DFT results

With vdW-DF-C09, we obtain for BaAg2SiS3Se (space group P21) (remark: doubtful: it includes the strain energy of another functional's geometry) an energy relative to the Cm ordering of 0.062 meV/atom.
Calculations on C22H12Se4 (space group P-1, triclinic) (using the C22H12S4 cell parameters) with r2SCAN+rVV10 yield a harmonic mean of the directional hole effective masses of 1.866 mₑ.
With LAK, we obtain for Cl6 Fr2 Te1 (space group Fm-3m, cubic) a cell volume per atom of 33.1 Å³/atom.
With HSE06, we obtain for F6 Fe1 Ga1 In1 (space group C2, monoclinic) (moments aligned ↑↑↓↓) a maximum spin magnetic moment on a single atom of 3.493 μB and an energy difference E − E(ferromagnetic start) of -0.143 meV per Fe atom.
With PET-MAD-S 1.6 (machine-learned potential), we obtain for Cs1 H2 Rb1 (space group P4/mmm, tetragonal) (remark: without LO-TO splitting) an ω_max(Γ) of 762 1/cm.
Calculations on Y6OsO12 (space group R-3) with PBEsol yield a formation energy per atom of -3.17 eV per atom.
With PET-OMat-S (machine-learned potential), we obtain for Ag1 Au1 Co1 Pd1 Sn4 (space group Cm, monoclinic) a bulk modulus B of 79 GPa.
With r²SCAN, we obtain for Mg2 Sc1 Zr2 (space group I4/mmm, tetragonal) a near-Fermi-level density of states (DOS, window half-width ≈ 0.2 eV) of 0.871 states/eV per atom, a G_VRH of 33.98 GPa, a Young's modulus E in the Hill approximation of 86.58 GPa, a C11 of 103.9 GPa, a C12 of 38.77 GPa and a C13 of 51.04 GPa.
Calculations on carbon bisulfide (space group P42/mnm, tetragonal) with HSE06+D3 yield an a-axis length of 5.439 Å, a lattice constant c of 6.293 Å, a mass density of 1.358 g/cm3 and a mean nearest-neighbour distance of 1.541 Å. In experiments on CS2 (phase not stated), the density is 1.5539 g/cm³ (157.5 K).
Calculations on Co3 Mn1 Ni2 Pt2 (space group P-4m2, tetragonal) (at p = 4 GPa) with r²SCAN yield a cell volume per atom of 12.1 Å³/atom.
With HSE06, we obtain for Hf1 Mo4 O16 Zr1 (space group C2, monoclinic) a calculated E_gap of 4.34 eV.
With MACE-MPA-0 (machine-learned potential), we obtain for Fe3 Ni1 (space group R-3m, rhombohedral) a bulk modulus B of 186 GPa.
Calculations on LuNiGa5 (space group P4/mmm) (+1.5% biaxial strain in the (001) plane) with PBEsol yield a near-Fermi-level density of states (DOS, window half-width ≈ 0.2 eV) of 0.363 states/eV per atom, a ΔE vs. the undeformed cell of 3.943 meV/atom and a mean in-plane stress σ_∥ (positive = tensile) of 2.500 GPa.
Calculations on Hg1 Mn2 S1 Te4 Zn2 (space group P1, triclinic) with SevenNet-0 (machine-learned potential) yield a G_VRH of 11.08 GPa, a Young's modulus E in the Hill approximation of 30.61 GPa, a Poisson's ratio from the Hill-averaged bulk and shear moduli of 0.381, an aggregate compressional wave velocity V_P of 3.232 km s⁻¹, a transverse sound velocity v_t of the polycrystalline aggregate of 1.417 km s⁻¹ and a Θ_D (elastic) of 154.0 K.
With r²SCAN, we obtain for Al5 Ga3 Rh8 (space group P1, triclinic) (ordering with P1 symmetry, 58% of pairs unlike) a cell volume per atom of 13.8 Å³/atom.
Calculations on Zn8AlGa (space group C2/m) (-0.5% biaxial strain in the (001) plane) with PBEsol yield a calculated E_gap of 0.00 eV.